DFT results

Crystal  Symmetry  System  Method  Remark  Result
Cu2CoIrS4  Pm, No. 6  -  r²SCAN  -  energy of formation -0.39 eV/atom
HfRh4Zn2Al  P4/mmm, No. 123  Ge substituting for Al (Ge_Al), sublattice concentration 1/4  r²SCAN  -  substitution energy 0.88 eV
ZrSn2Se6  P-31m, No. 162  2D sheet, 1L  HSE06+D3  -  calculated smallest direct gap 1.381 eV
Cd3Hg2Se2Te3  Cm, No. 8  neutral Se-site vacancy (V_Se) (next to 1 Cd and 3 Hg), supercell size: 30 atoms  GW (G0W0 from r2SCAN)  -  calculated widest gap near the Fermi level 1.271 eV; calculated gap between filled and empty levels 1.271 eV
InI2 (001) surface  Pnna, No. 52  16.6 Å thick film  HSE  -  electron affinity 3.80 eV
Y3ZnN  Cmcm, No. 63  -  r²SCAN  -  volume 21.5 Å³/atom
La4Y4Bi3Sb  I4mm  -  GGA-PBEsol  -  volume 31.1 Å³/atom
Mg3Cd3SSe5  Cm, No. 8  Ga substituting for Cd (Ga_Cd) (site 2 of 3), sublattice concentration 1/9  GGA-PBEsol  -  calculated widest gap near the Fermi level 1.361 eV; calculated gap between filled and empty levels 0.000 eV
monoclinic ZnAs2  -  Ag substituting for Zn (Ag_Zn) (site 1 of 2), sublattice concentration 1/16  r²SCAN  -  lattice constant a 9.347 Å; lattice constant b 7.735 Å; lattice constant c 7.943 Å; mean distance from the doped site to its 4 nearest neighbours 2.512 Å; change in volume per atom 0.559 %
Co2Ni2InSb (11-20) surface  P-6m2, No. 187  6.4 Å thick film  GGA-PBEsol  not the ground state  work function 4.67 eV
Cs4HF2Br  Pmmm, No. 47  -  GGA-PBEsol  -  hole mass (harmonic mean over directions) 1.181 m_e; highest zone-centre vibration of the computed cell 680.2 cm⁻¹
Li3Tl2Br5 (010) surface  C2/m, No. 12  6.3 Å thick film  GGA-PBEsol  -  calculated smallest direct gap 3.131 eV
Ba3MgFe2O9  P-3m1, No. 164  neutral Fe-site vacancy (V_Fe), 30-atom simulation cell, with respect to the elemental phases  HSE  doubtful: it includes the strain energy of another functional's geometry  defect formation energy 8.15 eV
La2AuGe  Fm-3m, No. 225  -  PET-OMat-S (machine-learned potential)  -  lowest optical phonon at the zone centre (negative if imaginary) 43.47 cm⁻¹
HfZrSi4  P-1  -  r²SCAN  -  calculated band gap 0.00 eV
CuSbTe (110) surface  Pnma, No. 62  8.2 Å thick film  HSE  -  calculated band gap 1.01 eV